Within PBE, Hf3 O8 Sn1 [#121] is found to have a volume per atom of 11.3 Å³/atom.